Formula	Space group	Theory	Bulk resistivity times mean free path along the axis where the product is largest [×10⁻¹⁶ Ω m²]
GaLa8Sb5	I-4	r²SCAN+rVV10	38.3